We ran DFT (r2SCAN) on PtRh3 in Cmmm and found that its density of states within about 0.2 eV of the Fermi level is 1.441 states/eV per atom, its mean Fermi velocity is 4.222 10⁵ m/s, its Drude plasma energy (mean over directions) is 8.988 eV and its resistivity times mean free path, ρλ (mean over directions) is 3.573 10⁻¹⁶ Ω m².

When CsRb3Se2 in P-4m2 (on the lattice of CsRb3S2) is calculated with HSEsol, the calculated band gap is 2.71 eV.

When Ti3W5 intermetallic in Cmmm is calculated with PET-OMat-S (machine-learned potential), the energy of formation is 0.02 eV per atom.

When YNi4Ga intermetallic in Cmmm is calculated with HISS, the calculated band gap is 0.00 eV.

We ran DFT-PBEsol on ZrSnO4 (zirconium tin oxide) in I4_1md and found that its shear modulus (Hill average) is 88.29 GPa, its Young's modulus (Hill average) is 230.8 GPa, its highest zone-centre vibration of the computed cell is 755.2 cm⁻¹, its energy of mixing from SnO2 and ZrO2 in the P42/mnm structure is 36.59 meV/atom, its Poisson's ratio (Hill average) is 0.307 and its longitudinal speed of sound in a polycrystal is 7.235 km/s.

We ran BLYP+SOC on Zr2MoAu intermetallic in Fm-3m and found that its density of states within about 0.2 eV of the Fermi level is 0.827 states/eV per atom.

When ordered BaAl2Si1.5Sn0.5 in P-4m2 is calculated with PBEsol+D3, the volume is 22.3 Å³ per atom.

We ran DFT-PBEsol on ordered Hf0.5Ti0.5GeO4 in I-4 (at a pressure of 4 GPa) and found that its lowest optical phonon at the zone centre (negative if imaginary) is 141.3 cm⁻¹, its mean electronic relative permittivity is 5.644, its long-wavelength refractive index (mean over directions) is 2.376 and its birefringence (extraordinary less ordinary index) is -0.093.

We ran DFT-PBEsol on Cs2TiSe3 (cesium titanium selenide) in Cmcm (+1% (010) biaxial strain) and found that its lowest optical phonon at the zone centre (negative if imaginary) is 32.62 cm⁻¹.

When MgSi (magnesium silicide) in Pnma is calculated with DFT (r2SCAN), the energy of formation is -0.04 eV per atom.

We ran SCAN+rVV10 on Cu2MgSiTe4 in I-42m and found that its calculated smallest direct gap is 1.048 eV.

When LaAgCuIn3 intermetallic in P-6m2 is calculated with DFT-PBEsol, the volume is 22.0 Å³ per atom.

We ran DFT-PBEsol on CaInAlCl4F2 in C2 and found that its highest zone-centre vibration of the computed cell is 642.6 cm⁻¹ and its energy of mixing from CaInAlF6 and CaInAlCl6 in the P312 structure is -13.14 meV/atom.

We ran DFT-PBEsol on Ca3Se2Te in P-3m1 and found that its elastic constant C13 is 31.84 GPa, its elastic constant C33 is 79.70 GPa, its elastic constant C44 is 38.75 GPa, its Poisson's ratio (Hill average) is 0.231, its longitudinal speed of sound in a polycrystal is 4.652 km/s and its transverse speed of sound in a polycrystal is 2.751 km/s.

We ran hybrid DFT (HSE06) on ordered Mo0.25W0.75N2 in P-6m2 and found that its calculated band gap is 1.54 eV.

We ran rVV10 on ScIn3O4Cl2Br2 in Fmm2 and found that its calculated band gap is 2.02 eV.